First-principles data

Compound & Case & Theory & Remark & Result \\
\hline
gas-phase dissociative ionization e⁻ + AlMe(NMe2) → AlMe⁺ + NMe2 + 2 e⁻ & - & CCSD(T)//ωB97X-D3(BJ) & not checked against measurements & thermodynamic threshold energy at 0 K 10.25 eV \\
monoclinic HfO2 (P21/c) & film constrained in plane to the (101) net of the polar phase, biaxially strained by +3%, in its own energetically favored orientation & r2SCAN+rVV10 & - & mean Bader net atomic charge on hafnium 2.72 e; mean Bader net atomic charge on oxygen -1.36 e \\
underdense amorphous InGaZnO4 of density 5.24 g/cm³ & O atom (bonded to 2 In and 2 Zn at 1.97 to 2.29 Å), defect-free, melt-quenched sample 5 & DFT (r2SCAN) & such values missed their lab check; a learned potential made the glass & nuclear quadrupole coupling constant C_Q of ¹⁷O -1.84 MHz; electric field gradient asymmetry parameter 0.09 \\
Ir-site W at the [1-10] symmetric tilt Σ3 (111) grain boundary in CsCl-type IrAl & solute coverage of one atom per 0.62 nm² & DFT (r2SCAN) & not checked against measurements; the fracture surfaces are metastable & ΔW_sep per solute atom (Rice-Wang), as-cleaved solute site, negative for embrittlement 0.15 eV; solute-induced change in work of separation, without solute migration to a more stable surface site 0.04 J m-2; free-surface segregation energy ΔE_seg^FS in IrAl, relative to the solute on a substitutional bulk site, with the solute where cleavage leaves it (negative = segregation favored) 0.52 eV \\